Simulation summary

Compound	Symmetry	System	Theory	Remark	Result
Ga7AlAs8	F-43m	W on Al's site, an ordered alloy, with the pure elements as reservoirs	rev-vdW-DF2 with HSE06 band edges	not checked against measurements	energy of defect formation with the Fermi level at the gap centre 3.87 eV; most stable charge state with the Fermi level at midgap 1 e
zinc-blende gallium phosphide	F-43m	Se-for-P substitution, atoms exchanged with reservoirs of the pure elements	r2SCAN with HSE06 band edges	not checked against measurements	energy of defect formation with the Fermi level at the gap centre 0.17 eV; most stable charge state with the Fermi level at midgap 1 e
zircon (ZrSiO4)	-	Au at an interstitial site, atoms exchanged with reservoirs of the pure elements	rev-vdW-DF2 with HSE06 band edges	a lower state may be missing; not checked against measurements	energy of defect formation with the Fermi level at the gap centre 6.29 eV; most stable charge state with the Fermi level at midgap 1 e
luzonite AlAs4Ga3	-	Cl-for-As substitution, ordered compound, μ_i set to the pure elements	rev-vdW-DF2 with HSE06 band edges	not checked against measurements	energy of defect formation with the Fermi level at the gap centre 0.68 eV; most stable charge state with the Fermi level at midgap 2 e
ferroelectric lithium niobate	-	As at an interstitial site, atoms exchanged with reservoirs of the pure elements	HSE06 hybrid DFT	a lower state may be missing; an unsure finite-size correction; the guest may have taken a host atom's site; not checked against measurements	energy of defect formation with the Fermi level at the gap centre -0.60 eV
sphalerite zinc selenide	-	Re-for-Zn substitution, atoms exchanged with reservoirs of the pure elements	HSE06 hybrid DFT	a hybrid suits this metal reservoir poorly; not checked against measurements	energy of defect formation with the Fermi level at the gap centre 4.28 eV; most stable charge state with the Fermi level at midgap 1 e; formation energy at the VBM for charge state +2 2.61 eV; formation energy at the VBM for charge state +1 3.07 eV; formation energy at the VBM for charge state 0 4.54 eV
orthorhombic strontium bismuth tantalate	Cmc2_1	Be-for-Bi substitution, atoms exchanged with reservoirs of the pure elements	rev-vdW-DF2 with HSE06 band edges	not checked against measurements	energy of defect formation with the Fermi level at the gap centre -0.79 eV; most stable charge state with the Fermi level at midgap -1 e
zinc-blende aluminum antimonide	-	Rh-for-Al substitution, atoms exchanged with reservoirs of the pure elements	HSE06 hybrid DFT	a hybrid suits this metal reservoir poorly; not checked against measurements	energy of defect formation with the Fermi level at the gap centre 1.61 eV; most stable charge state with the Fermi level at midgap -1 e; formation energy at the VBM for charge state +1 1.33 eV; formation energy at the VBM for charge state 0 1.70 eV; formation energy at the VBM for charge state -1 2.49 eV; formation energy at the VBM for charge state -2 3.73 eV